Computed values

methylated amorphous SiO2 (a model of SiOCH), with 2.8 Si-CH3 and 1.4 OH per nm², (2,4-dimethylpentadienyl)(ethylcyclopentadienyl)ruthenium adsorbed on a full inhibitor layer of bis(dimethylamino)dimethylsilane (bound by SiMe2(NMe2)2 + H* → SiC4H12N* + C2H7N; 0.7 per nm²), 1.45 nm² cell by r2SCAN+rVV10 (remark: not checked against measurements; one patch of a glass that a learned potential made; the slab may have a lower form) -> E_ads of the molecule (negative = bound) -0.74 eV